{"compound": "Al₂NP", "space_group": "P3m1, No. 156", "system": "+1% (0001) biaxial strain", "method": "PBEsol", "E_strain [meV atom⁻¹]": 1.804, "avg. in-plane stress (+ = tension) [GPa]": 1.956}
{"compound": "wurtzite aluminium arsenide", "system": "under +1.5% shear between [0001] and [112̄0]", "method": "LDA", "E_strain [meV atom⁻¹]": 0.506, "shearing stress (τ) [GPa]": 0.478}
{"compound": "VSiC₂", "space_group": "P3m1, No. 156", "system": "-1.6% (0001) biaxial strain", "method": "PET-OMAD-S (machine-learned potential)", "E_strain [meV atom⁻¹]": 6.976, "avg. in-plane stress (+ = tension) [GPa]": -6.518}
{"compound": "YMo₄N₅", "space_group": "P4/mmm, No. 123", "system": "+1.5% axial strain in the [001] direction", "method": "PET-OMAD-S (machine-learned potential)", "E_strain [meV atom⁻¹]": 1.648, "axial stress under uniaxial loading (tensile positive) [GPa]": 2.050}
{"compound": "MoPt₅", "space_group": "Cm, No. 8", "system": "+2% (001) biaxial strain", "method": "MACE-MPA-0 (machine-learned potential)", "E_strain [meV atom⁻¹]": 8.071, "avg. in-plane stress (+ = tension) [GPa]": 3.756}
{"compound": "Cu₂PbO₂", "space_group": "C2/c, No. 15", "system": "under +1.12% shear between [001] and [010]", "method": "PW91", "E_strain [meV atom⁻¹]": 0.069, "shearing stress (τ) [GPa]": 0.129}
{"compound": "FeRu", "space_group": "Pm3̄m, No. 221", "system": "-1% (001) biaxial strain", "method": "CHGNet 0.3.0 (machine-learned potential)", "E_strain [meV atom⁻¹]": -0.197, "avg. in-plane stress (+ = tension) [GPa]": 0.198}
{"compound": "Li₂BiAsF₁₂", "space_group": "P1̄, No. 2", "system": "+1% [001] uniaxial strain, lateral dimensions fixed", "method": "PBE", "E_strain [meV atom⁻¹]": -0.234, "axial stress under uniaxial loading (tensile positive) [GPa]": 0.258}